compound; space group; case; observed; functional; remark; calculated band gap [eV]
tetragonal AlGaBa(100) surface; P4/nmm, no. 129; 11.1 Å film; -; hybrid DFT (HSE06); -; 0.00
rhombohedral Au2GeSb(11-20) surface; R-3m, no. 166; 7.9 Å film; -; HISS; -; 0.00
cubic AlCuNiNb(110) surface; F-43m, no. 216; 4.2 Å film; -; hybrid DFT (HSE06); -; 0.00
tetragonal RhSc5Mg4(110) surface; P4/mmm, no. 123; 9.2 Å film; -; hybrid DFT (HSE06); -; 0.00
tetragonal Mo5CrGe2; P-4m2, no. 115; -; -; TPSS; -; 0.00
hexagonal perovskite cesium vanadium trichloride; -; -; -; HISS; not the ground state; 4.51
Hg3Eu; -; (0001)-oriented film, about 8 Å thick, with La for the outermost Eu; -; DFT (r2SCAN); -; 0.00
Zr5CaN6; -; (010)-oriented film, about 15 Å thick ({110} on the underlying cubic axes), with O for the outermost N; -; hybrid DFT (HSE06); -; 0.00
CoNb2; -; (101)-oriented film, about 10 Å thick; -; hybrid DFT (HSE06); -; 0.00
orthorhombic InZnNO; Pmc21, no. 26; -; -; evGW0@r2SCAN; -; 0.88
ScInN2; Pmc21; -; -; DFT (PBEsol); -; 1.71
monoclinic ordered Hf0.5Ti1.5CoAu; Cm, no. 8; -; -; BEEF-vdW; -; 0.00
orthorhombic ordered HfAl2.5Ga0.5; C222, no. 21; -; -; HSEsol; -; 0.00
rhombohedral V3Ta3Si2; R32, no. 155; -; -; DFT (r2SCAN); -; 0.00
SrTaNO2; I4cm; -; SrTaNO2 (perovskite, I4/mcm): band gap = 2.2 eV; TPSSh; -; 2.23
rhombohedral Pt4Rh(10-11) surface; R-3m, no. 166; 7.1 Å film; -; DFT (r2SCAN); -; 0.00